Computed values

We ran HSE12s on the intermetallic CaAg<sub>3</sub>Ga<sub>3</sub>(010) surface (P2<sub>1</sub>/m) (film thickness 6.5 Å) and found that its electronic density of states near the Fermi level (within about 0.2 eV) is 0.321 states/eV per atom.

We ran vdW-DF2 on the (11-20) facet of strontium aluminum hydride SrAl<sub>2</sub>H<sub>2</sub> (P-3m1) (film thickness 9.0 Å) and found that its electronic density of states near the Fermi level (within about 0.2 eV) is 0.396 states/eV per atom.

When the (100) surface of Ca6ZnGa (I4/mmm) (13.1 Å film) is calculated with DFT (PBEsol), the electronic density of states near the Fermi level (within about 0.2 eV) is 0.940 states/eV per atom.

We ran DFT (r2SCAN) on a (0001) film of Ag4Cu (about 11 Å thick ({111} on the underlying cubic axes), with Pd for the outermost Ag) and found that its electronic density of states near the Fermi level (within about 0.2 eV) is 0.469 states/eV per atom.